- amorphous Hf$_{0.65}$La$_{0.19}$Ti$_{0.16}$O$_{x}$: r²SCAN+rVV10 (remark: a learned potential made the glass) harmonic specific heat at 500 K 0.361 J g⁻¹ K⁻¹, harmonic specific heat at 600 K 0.373 J g⁻¹ K⁻¹
- amorphous Cu–La–Al (64 at.% Cu, 23 at.% La and 13 at.% Al): r2SCAN meta-GGA (remark: a learned potential made the glass) ρ 6.97 g/cm^3